Simulation summary

monoclinic Sr2IrRhO8 (strontium iridium rhodium oxide) (space group C2) was studied in LDA (remark: doubtful: it includes the strain energy of another functional's geometry), where its excess enthalpy over a mechanical mixture of C2/c SrIrO4 and C2/c SrRhO4 equals -24.44 meV per atom.